Calculated properties

single H trapped at an O vacancy in amorphous In–Sn–O with an In:Sn cation ratio of 5:1, charge state +1, H–In bonds 1.84 and 2.23 Å, H–Sn bond 2.30 Å, shortest H–O distance 2.54 Å by r²SCAN (remark: a learned potential made the glass; this method's wavenumbers just missed their lab check) => largest harmonic wavenumber of the hydrogen vibrations 1416 1/cm, Bader charge of H -0.47 e